We ran r2SCAN-L on Cu₆LuO₈ (Fm-3m, No. 225) and found that its density of states within about 0.4 eV of the Fermi level is 0.448 states/eV per atom.
When the Pb(Nb) defect in Co₈Nb₂TaTi (P-4m2, No. 115) (1 in 4) is calculated with GGA-PBEsol (remark: doubtful), the net spin moment of the cell is 5.355 μB.
We ran PBEsol+DMFT on Al substituting for Ge in SrMn2Ge2 (I4/mmm) (1 in 10) and found that its largest lasting moment of a d shell in the paramagnet is 3.455 μB and its largest instantaneous moment of a d shell is 3.618 μB.
When K7NaO4 (Imm2) is calculated with HSE, the energy of mixing from K2O and Na2O in the P42/mnm structure is 12.77 meV/atom.
When IrMgO₄ (001) (P2₁/c, No. 14) (7.5 Å film) is calculated with r²SCAN, the calculated band gap is 0.00 eV.
When the Mn(Sb)⁰ defect in Hf₅MnSb₂ (C2/c, No. 15) (32-atom cell) is calculated with GGA-PBEsol, the density of states within about 0.4 eV of the Fermi level is 0.853 states/eV per atom, the spin polarisation near the Fermi level is 2.70 % and the largest spin moment on one atom is 1.016 μB.
We ran PET-OMAD-S (machine-learned potential) on Ba2Pt3 (Cmce) and found that its lowest optical phonon at the zone centre (negative if imaginary) is 51.32 cm⁻¹.
We ran HSE06+D3(BJ) on Sb substituting for Te (site 2 of 3) in Hf2STe3 (Pm) (1 in 12) and found that its density of states within about 0.4 eV of the Fermi level is 0.192 states/eV per atom.
When Al₄GaIr₅ (P4/mmm, No. 123) is calculated with r2SCAN+D3(BJ)-ATM, the density of states within about 0.4 eV of the Fermi level is 0.351 states/eV per atom.
When Cd₂S₂TeZn (11-20) (P3m1, No. 156) (10.4 Å film) is calculated with DFT-LDA, the calculated band gap is 1.11 eV.
We ran SOGGA11 on Be substituting for As (6-fold site) in α-As2Te3 (C2/m) (1 in 12) (remark: doubtful: it includes the strain energy of another functional's geometry) and found that its substitution energy is 0.05 eV.
When Ru₅V₃ (Pbam, No. 55) is calculated with r2SCAN+SOC, the calculated band gap is 0.00 eV.
When the V(Ir)⁰ defect (14-fold site) in AlB₂Ir₅Mg₂ (P4/mbm, No. 127) (40-atom cell) is calculated with vdW-DF3-opt1, the density of states within about 0.4 eV of the Fermi level is 0.278 states/eV per atom.
We ran HSE06+D3(BJ) on NbV2S6 (P-31m) and found that its net moment is 0.33 μB per atom.
We ran optPBE-vdW on the (110) surface of TiIrZn2 (F-43m) (8.6 Å film) (remark: doubtful: the cells may differ in a second way, such as a distortion that only some of them made, so their differences needn't come from the stated change) and found that its density of states within about 0.2 eV of the Fermi level is 0.664 states/eV per atom.
When a (10-10) film of AlCu₅ (about 8 Å thick ({11-20} on the underlying hexagonal axes)) is calculated with GGA-PBEsol, the density of states within about 0.2 eV of the Fermi level is 0.339 states/eV per atom.